DFT results

| crystal | case | functional | remark | result |
|---|---|---|---|---|
| gaseous Ru(MeCp)⁻ | triplet, anion of: (methylcyclopentadienyl)ruthenium | B2GP-PLYP-D3(BJ)//ωB97X-D3(BJ) | the singlet is spin-contaminated, so the true gap is probably about twice this; a ground state's spin is unsure | electronic energy of the singlet relative to the triplet 0.25 eV |
| substitutional Ni on one Si site 1.4 Å below the Si-terminated NiSi2(111) surface | - | BEEF-vdW on rescaled rev-vdW-DF2 geometries | the same calculation in rev-vdW-DF2 missed its lab check on pure metals | substitution energy (Ni taken from ferromagnetic solid Ni, Si returned to solid Si) -0.10 eV; segregation energy (from the like site 4.6 Å deep, negative if this site is favored) 0.35 eV |
| alpha-quartz SiO2 | Ge_Si–C_O center, charge -2, atom: Si with 3 O at 1.63 to 1.65 Å and 1 C at 1.79 Å, part of the defect | PBEsol ΔSCF on r2SCAN geometries | such values missed their lab check; the frozen core may make Si's shifts 10 to 20% too large | core-level Si 2p binding-energy shift (relative to the perfect crystal) -2.79 eV |
| thermal ALD of Mo on Mo(110) from MoBr4, then N2H4 | doses: 10 Pa for 2 s then 100 Pa for 10 s, with 5 s purges | a mean-field microkinetic model on r2SCAN+rVV10//rev-vdW-DF2 (worse than guessing on published processes) | this model missed its lab check; saturation is unsure, as dense layers rebuild the surface; no growth of Mo, with solid MoN favoured; that may be false, as this functional puts deposition too far uphill; not yet steady | net Mo growth per cycle (100 °C) 0.00 atoms/nm² |
| polar orthorhombic (Pca21) Hf0.5Zr0.5O2 with Ga on 3.12% of the cation sites, Sc on 3.12% of the cation sites and compensating vacancies on 1.56% of the O sites | stress-free, one quasi-random Hf15Zr15GaScO63 cell, uniform polarization reversal through the tetragonal structure | r2SCAN | the same calculation in r2SCAN+rVV10 missed its lab check; real films switch at far lower fields | intrinsic coercive field from the path's steepest slope (forward) 11.8 MV/cm; intrinsic coercive field from the path's steepest slope (backward) 7.7 MV/cm |
| amorphous form of InGaZnO4 | O atom (bonded to 3 In and 1 Ga; 2.61 Å from the defect) at an O vacancy holding one H (charge +1; as H on metal; the missing O was bonded to 1 In and 3 Zn; nearest metals Zn at 1.9 Å, Zn at 2.0 Å, In at 2.0 Å, Zn at 2.8 Å and Zn at 3.3 Å) | r2SCAN | such values missed their lab check; a learned potential made the glass; includes a lasting rearrangement of the glass | quadrupole coupling C_Q of ¹⁷O -2.69 MHz; field-gradient asymmetry η 0.75 |
| cleavage of the Ru(PH3)–CO bond in gas-phase Ru(CO)(PH3) | - | B2GP-PLYP-D3(BJ)//ωB97X-D3(BJ) | not checked against measurements; a ground state's spin is unsure; a species has a lower, rearranged form | bond dissociation energy at 0 K 2.30 eV |
| the gas-phase dissociative electron attachment e⁻ + AlBr → Al⁻ + Br | - | CCSD(T)//ωB97X-D3(BJ) | not checked against measurements | thermochemical threshold energy at 0 K 4.03 eV |